DFT results

According to mTASK, α-cadmium indium selenide has a calculated band gap of 2.3 eV. In experiments on it, the band gap is 1.55 eV (α, indirect, photoconductivity).

According to r2SCAN, hexagonal scandium sesquioxide (Sc2O3) in P63/mmc, hexagonal has a calculated band gap of 3.5 eV. Experimentally, Sc2O3 (Ia-3) has a band gap of 6.0 eV (approximate).

According to HSE06, orthorhombic Rh2NiCuAl4 intermetallic in Amm2, orthorhombic has a calculated band gap of 0.0 eV.

At the LDA level, monoclinic MgZnSSe in Pm, monoclinic (+1.6% biaxial strain in the (001) plane) shows a calculated band gap of 1.9 eV.

At the DD-r2SCANH level, C10H10O2S2 in C2/c (+1.5% biaxial strain in the (010) plane) shows a calculated band gap of 6.4 eV.

According to r2SCAN, BaAu2 in Cmmm has a calculated band gap of 0.0 eV.

According to PBEsol, Ta3Nb4 in I4/mmm has a calculated band gap of 0.0 eV.

At the HSE12s level, In8Al2P8BiSb in Pm (+1% biaxial strain in the (010) plane) shows a calculated band gap of 0.4 eV.

According to PBE0, trigonal CsAgGeF6 in P312, trigonal has a calculated band gap of 5.9 eV.

According to HSE06, tetragonal MgCdRh8Zn4Ge2 in I4/mmm, tetragonal has a calculated band gap of 0.0 eV.

According to PBEsol+DMFT, NbMn4Mo5 in P4/mmm has a calculated band gap of 0.0 eV.

At the HSE06 level, MgAuF5 in P-1 shows a calculated band gap of 4.4 eV.

According to r2SCAN+rVV10, orthorhombic titanium monosilicide (TiSi) in Cmmm, orthorhombic has a calculated band gap of 0.0 eV. In the lab, TiSi (Pnma) shows a band gap of 0 eV (metallic, no gap).

According to LDA, Y2AlBN4 in P-6m2 has a calculated band gap of 0.0 eV.

At the r2SCAN+rVV10 level, rhombohedral Ge3Si3C4 in R3m, rhombohedral (at 2 GPa) shows a calculated band gap of 0.0 eV.

At the evGW0@r2SCAN level, orthorhombic hafnium zirconium oxide (Hf3ZrO8) in Amm2, orthorhombic (+3% biaxial strain in the (001) plane, other dimensions held) shows a calculated band gap of 5.9 eV.

According to HSE06, orthorhombic Mg4SSe3 in Amm2, orthorhombic (+2.4% biaxial strain in the (001) plane) has a calculated band gap of 3.5 eV.

At the PBEsol level, monoclinic CoPd5 intermetallic in C2/m, monoclinic shows a calculated band gap of 0.0 eV.

At the PBEsol level, ZrSiC2 in P3m1 shows a calculated band gap of 0.4 eV.

According to HSE06, trigonal Pb3Cl4Br2 in P-3m1, trigonal has a calculated band gap of 3.8 eV.

At the HSE06 level, tetragonal CrAu4 intermetallic in I4/m, tetragonal (spins parallel) shows a calculated band gap of 0.0 eV.

According to PBEsol, Rh2O3(II)-type aluminum(III) oxide has a calculated band gap of 5.5 eV. Experiment gives Al2O3 (phase not stated) a band gap of 8.8 eV (direct).

According to r2SCAN, monoclinic scandium cobalt titanium silicide (ScCoTiSi2) in C2/m, monoclinic has a calculated band gap of 0.0 eV.

According to r2SCAN, rhombohedral yttrium cobalt copper oxide (Y2CoCuO6) in R-3, rhombohedral (remark: doubtful) has a calculated band gap of 0.5 eV.